Calculated properties

According to EAM (force field), TiAgPt2 (P4/mmm) has a volume of 15.8 Å3/atom. At the DFT (PBE) level, WAg (Cmmm) shows a lattice parameter a of 2.995 Å, a length of lattice vector b of 4.503 Å, a c of 4.994 Å, a density ρ of 14.38 g/cm³ and an average nearest-neighbor distance ⟨d_NN⟩ of 2.704 Å.